{"compound": "AuSiNS", "space_group": "Pc, monoclinic", "method": "r2SCAN+rVV10", "magnetic moment per atom [μB per atom]": 0.0}
{"compound": "Sr3CrF8", "space_group": "Pmmm, orthorhombic", "method": "r2SCAN+U", "magnetic moment per atom [μB per atom]": 0.0}
{"compound": "Mn9Si7N16", "space_group": "P-4, tetragonal", "method": "r2SCAN", "magnetic moment per atom [μB per atom]": 0.1}
{"compound": "Ti3C", "space_group": "Immm", "method": "r2SCAN", "magnetic moment per atom [μB per atom]": 0.0}
{"compound": "Ga2O2(SeO3)", "space_group": "C2/m, monoclinic", "method": "r2SCAN+rVV10", "magnetic moment per atom [μB per atom]": 0.0}
{"compound": "BiAl3O6", "space_group": "P-31m, trigonal", "method": "r2SCAN+rVV10", "magnetic moment per atom [μB per atom]": 0.0}
{"compound": "MgBeC", "space_group": "P4/nmm, tetragonal", "method": "r2SCAN", "magnetic moment per atom [μB per atom]": 0.0}
{"compound": "SrHf2CoP4", "space_group": "P2/m, monoclinic", "method": "r2SCAN", "magnetic moment per atom [μB per atom]": 0.0}
{"compound": "CeNiAl4", "space_group": "Cmcm, orthorhombic", "method": "r2SCAN", "magnetic moment per atom [μB per atom]": 0.0}
{"compound": "BaPtTe2", "space_group": "P4/mbm, tetragonal", "method": "r2SCAN", "magnetic moment per atom [μB per atom]": 0.0}
{"compound": "MgCN2", "space_group": "I-42d, tetragonal", "method": "r2SCAN", "magnetic moment per atom [μB per atom]": 0.0}
{"compound": "Sc6Ru8Ir8Si7", "space_group": "Fm-3m", "method": "r2SCAN", "magnetic moment per atom [μB per atom]": 0.0}